Computed values

According to HSEsol, a V3Rh2Pt(110) slab [P4/mmm] (5.7 Å thick layer) has a calculated band gap of 0.00 eV.
According to DFT (r2SCAN), neutral interstitial As in InAl2NAs2 [I-4m2] (supercell size: 30 atoms) has a largest shift of a host atom of 1.081 Å.